{"formula": "NaTl2InF6", "sg": "Fm-3m, no. 225", "xc": "time-dependent LDA", "main EELS peak energy (TDDFT) [eV]": 17.5}